hybrid DFT (HSE06) predicts that a gallium atom occupying a titanium lattice site (Ga_Ti) in A15 Ti3Pt (sublattice concentration 1/24) has a substitution energy of -0.27 eV.

DFT (r2SCAN) gives a palladium atom occupying a silicon lattice site (Pd_Si) (9-fold site) in orthorhombic pentatantalum trisilicide (Fmmm) (sublattice concentration 1/12) a substitution energy of 1.55 eV.

DFT-PBEsol gives S substituting for N (next to 2 Hf, 2 Nb and 2 Ti) in HfTi2NbN4 (Cmmm) (1 in 16) a substitution energy of 2.79 eV.

mBEEF predicts that Mg substituting for Sc in ScO2 (C2/m) (1 in 8) (remark: doubtful: it includes the strain energy of another functional's geometry) has a substitution energy of 4.72 eV.

DFT-PBEsol predicts that Mn substituting for Ru in Na4RuH6 (R-3c) (1 in 4) has a substitution energy of 1.69 eV.

DFT-PBEsol gives a sulfur atom occupying a selenium lattice site (S_Se) (next to 3 Ca and 3 La) in trigonal Ca2LaSe3 (P-3m1) (sublattice concentration 1/12) a substitution energy of -0.33 eV.

rVV10 gives Pb substituting for Au (site 2 of 2) in TlAu3O6 (C2/m) (1 in 9) a substitution energy of -1.15 eV.

MACE-MPA-0 (machine-learned potential) predicts that Ru substituting for Fe in FeNiGa2 (P4/mmm) (1 in 8) (remark: doubtful: it relaxed to a cell whose proportions differ from the given one's by over 8%) has a substitution energy of -0.51 eV.

hybrid DFT (HSE06) gives a silver atom occupying a tantalum lattice site (Ag_Ta) in cubic TaCr2 (Fd-3m) (sublattice concentration 1/8) a substitution energy of 2.19 eV.

DFT (r2SCAN) predicts that Ge substituting for Fe in B2 CoFe (Pm-3m) (1 in 16) has a substitution energy of 0.12 eV.

DFT-PBEsol gives a platinum atom occupying a cadmium lattice site (Pt_Cd) in orthorhombic Ag2CdSiS4 (Pmn21) (sublattice concentration 1/4) a substitution energy of 2.30 eV.

MS0 gives Cl substituting for S (site 4 of 4) in TaWV2S8 (P-6m2) (1 in 24) (remark: doubtful: it includes the strain energy of another functional's geometry) a substitution energy of 1.35 eV.